Formula  Space group  Method  Formation energy [eV per atom]  lab value
La3O4(NO3)  No. 65  DFT-r2SCAN  -2.7  -
ordered Ga0.25Al0.75P  No. 31  r2SCAN+rVV10  -0.7  -
PdO2  Pnnm  r2SCAN+rVV10  -0.5  -
AgHg2AuSiSeS4  No. 4  DFT-r2SCAN  -0.3  -
TlMg3In5Te12  I-4  r2SCAN+rVV10  -0.6  -
IrCu  No. 166  DFT-r2SCAN  0.1  -
La2Pd6Ge  No. 225  DFT-r2SCAN  -0.8  -
Hf6Pd16Ga7  Fm-3m  DFT-r2SCAN  -0.7  -
Mg6B14O26(SO4)  No. 196  DFT-r2SCAN  -2.6  -
dolomite CaMg(CO3)2  No. 148  r2SCAN+U  -2.4  formation enthalpy = -2326.3 kJ/mol (298.15 K)
Sr2MgZnSb2F2  No. 115  DFT-r2SCAN  -2.1  -
TlIn7Te8Se4  No. 1  DFT-r2SCAN  -0.5  -
Co5Ir  No. 166  DFT-r2SCAN  0.1  -
Re3I5Cl4  No. 11  DFT-r2SCAN  -0.5  -
SrCaSc2Sb2S2  No. 139  DFT-r2SCAN  -1.6  -
ScHf2Ti6N9  No. 166  DFT-r2SCAN  -1.9  -
HfMnGe  No. 62  DFT-r2SCAN  -0.6  -
Rb3BiSe3  No. 198  r2SCAN+rVV10  -1.1  -
Ni5OF8  No. 2  r2SCAN+U  -2.1  -
Ca8Ta16O31  Pm  DFT-r2SCAN  -2.9  -
TiRu2OsAl2  No. 123  DFT-r2SCAN  -0.7  -
Mg6OsTe35O78  No. 1  DFT-r2SCAN  -1.3  -
Li2CdGeS4  No. 31  r2SCAN+rVV10  -1.0  -
BaB2C5  C2  r2SCAN+rVV10  -0.3  -
Cu3Pt2RhTe6  No. 162  r2SCAN+D4  -0.1  -
Tl2Ag5O6  No. 162  DFT-r2SCAN  -0.4  -
LiMg2InTe4  No. 82  HSE06+D3  -0.8  -
Ti2AuGa5  No. 123  DFT-r2SCAN  -0.4  -
KAlO2  Pna21  DFT-r2SCAN  -2.8  KAlO2 (Pbca): formation enthalpy = -1141 kJ/mol, or -2.956 eV/atom (298 K)
AlV3O6  R-3  DFT-r2SCAN  -2.8  -
CoIn2S4 thiospinel  -  r2SCAN+rVV10  -0.7  -
HoY3Ti4O14  No. 15  DFT-r2SCAN  -3.7  -